| formula | space group | case | functional | remark | result |
|---|---|---|---|---|---|
| Bi2Ga4O9 | Pbam | (010) surface, ending in Bi (out of BiGa) over 2 O, Ga (out of BiGa), O, O, Ga2O, O, O, BiGa, 2 O, 2 O, BiGa and O, from the bulk band edges | r2SCAN meta-GGA | - | E_vac − E_VBM 6.2 eV |
| rhombohedral Zr5Ga2C3 | R-3m, #166 | - | r2SCAN meta-GGA | - | dNN(Zr–C) 2.26 Å; dNN(Zr–Ga) 2.97 Å |
| hexagonal Y3Ni7B2 | P63/mmc, #194 | Vac_B^{0}, 2b site (0, 0, 0.25), under B-rich conditions | r2SCAN meta-GGA | - | formation energy before geometry optimization 1.33 eV; net moment change 0.0 μ_B |
| antiperovskite Mn3IrN (110) surface | - | half a layer of Mn termination above MnIrN | r2SCAN meta-GGA | - | surface energy 1.9 J/m2 |
| cubic Ca6Ag16N (110) surface | Im-3m, #229 | half a layer of Ag termination above 4 Ag | r2SCAN meta-GGA | - | surface energy 0.9 J/m2 |
| BaSrAg2P2 | P-3m1 | (0001) surface, ending in half a plane of Sr over AgP | r2SCAN+rVV10 | The ionisation energy lies outside the usual range, so it may be wrong | surface energy 1.1 J/m2 |
| wurtz-kesterite Ag2ZnSiS4 | - | P_Si, growth conditions most conducive to defect formation | r2SCAN with HSE06 band edges | further charges may be stable | ΔEf(q = +1) with the Fermi energy at the VBM -0.61 eV; ΔEf(q = 0) with the Fermi energy at the VBM 1.57 eV; ΔEf(q = -1) with the Fermi energy at the VBM 3.72 eV |
| monoclinic ordered Hf0.5Zr0.5O2 | Pc, #7 | W_Hf-H_i pair, ordered alloy phase | HSE06 hybrid DFT | some electrons of W_Hf–H_i(-5) may be the host's own; W_Hf–H_i(-5) may not be converged; the host may rearrange around W_Hf–H_i(-5); shallow levels aren't counted | most negative stable charge state -5 e |
| tetragonal Na5Nd4Si4O16F | I-4, #82 | F_O, Wyckoff position 8g (0.2, 0.77, 0.05) | r2SCAN with HSE06 band edges | - | 300 K emission peak width (FWHM) for capture of a VBM hole by the -1 charge state 0.82 eV |
| monoclinic BaSrMgSi2O7 | P21, #4 | Vac_O, Wyckoff site 2a, x = 0.24, y = 0.69, z = 0.13 | r2SCAN with HSE06 band edges | further charges may be stable | PL FWHM (300 K, electron capture, initial charge +1) 0.76 eV |
| orthorhombic Ni3O4 (201) surface | Cmmm, #65 | O termination above Ni3O2, from the bulk band edges | r2SCAN+U | - | E_vac − E_CBM 5.0 eV |
| monoclinic ordered GeTe0.2Se0.8 (101) surface | C2/m, #12 | Ge5TeSe4 termination above Ge5TeSe4 | r2SCAN meta-GGA | - | outward shift δz of outer Se atoms with respect to mid-slab -0.01 Å; outward shift δz of outer Te atoms with respect to mid-slab 0.26 Å |
| rutile GeO2 | P42/mnm, #136 | C_O | r2SCAN with HSE06 band edges | further charges may be stable | trap level Et − Ev (-1/0) 2.20 eV; trap depth Ec − Et (-1/0) 1.53 eV |
| cotunnite HfO2 | - | S_O, direct coordinates 0.48 0.25 0.84, Wyckoff symbol 4c | r2SCAN with HSE06 band edges | further charges may be stable | trap level Et − Ev (+2/+4) 1.17 eV; trap depth Ec − Et (+2/+4) 3.81 eV; trap level Et − Ev (0/+2) 1.46 eV; trap depth Ec − Et (0/+2) 3.52 eV |
| Li3NbO4 | I-43m | Cl on O's site, site 24g at 0.12 0.12 0.64 | r2SCAN with HSE06 band edges | - | 300 K emission peak width (FWHM) for capture of a VBM hole by the 0 charge state 0.72 eV |
| Bi2Sb2GeTe7 | P-3m1, #164 | random alloy | HSE06 hybrid DFT | - | calculated energy band gap 0.8 eV |
| orthorhombic ordered Cd0.25Zn0.75Se | Amm2, #38 | Se_Cd | DD-RSH-CAM | further charges may be stable | trap level Et − Ev (+1/+2) 0.42 eV; trap depth Ec − Et (+1/+2) 2.19 eV; trap level Et − Ev (0/+1) 0.74 eV; trap depth Ec − Et (0/+1) 1.87 eV; trap level Et − Ev (-2/0) 2.12 eV; trap depth Ec − Et (-2/0) 0.49 eV |
| tetragonal LaY(AsO4)2 (101) surface | I-4, #82 | Y termination above O, from the bulk band edges | HSE06 hybrid DFT | - | E_vac − E_CBM 1.3 eV |
| cubic Ti3TaC4 (100) surface | Pm-3m, #221 | Ti2C2 termination above TiTaC2 | r2SCAN meta-GGA | - | E_vac − EF 4.1 eV |
| cubic Y2O3 | Ia-3 | Cl on O's site | HSE06 hybrid DFT | shallow levels aren't counted | most positive stable charge state 1 e; most negative stable charge state -1 e |
| orthorhombic SrCa(CO3)2 (100) surface | Pmc21, #26 | O termination above CaCO, from the bulk band edges | r2SCAN meta-GGA | - | E_vac − E_VBM 6.9 eV |
| tetragonal Ag2BeSnSe4 (102) surface | I-4, #82 | Se termination above Ag2BeSnSe2, from the bulk band edges | r2SCAN+rVV10 | - | E_vac − E_CBM 4.9 eV |
| Ba2Al2O5 | Imma | interstitial O | r2SCAN with HSE06 band edges | further charges may be stable; The perfect crystal gains by a distortion that a defect or a carrier set off in another calculation, so it is probably unstable at 0 K, and these numbers are for the undistorted form | N_unpaired (q = -1) 1; N_unpaired (q = -2) 0.00 |
| tetragonal CrMnAs (100) surface | P4/nmm, #129 | CrMnAs termination above CrMnAs | r2SCAN meta-GGA | - | outward shift δz of outer Cr atoms with respect to mid-slab -0.03 Å; outward shift δz of outer Mn atoms with respect to mid-slab -0.34 Å; outward shift δz of outer As atoms with respect to mid-slab 0.10 Å |